Compound, Symmetry, Functional, Volume per atom [Å³/atom]
BaGaAs, P3m1, MS2, 28.3
In2Ga2As3Sb, R3m, vdW-DF-C09, 27.5